First-principles data

Within AM05, orthorhombic CuPd3 (Pmmm) is found to have a lowest q = 0 optical phonon frequency ν_opt (minus sign if imaginary) of 94.20 cm^-1. Within EAM (force field), tetragonal Al2NiTa (I4/mmm) (remark: doubtful: it relaxed to a cell whose proportions differ from the given one's by over 8%) is found to have a lowest q = 0 optical phonon frequency ν_opt (minus sign if imaginary) of 126.6 cm^-1.